Task: estimate the HSE result for the point defect Fe_{Si} in zincblende Si0.5Ge0.5 (an ordered alloy, charge 0, spin 2, about C3v symmetry, nucleus: Ge with 3 Si at 2.38 to 2.41 Å and 1 Fe at 2.43 Å, 2.43 Å from the atom with the most spin, mean of 3 alike) (remark: the isotropic part lacks core polarization).
Answer: a_iso(⁷³Ge) -6.44 MHz and ⁷³Ge dipolar hyperfine constant T (A∥ = a_iso + 2T) -0.95 MHz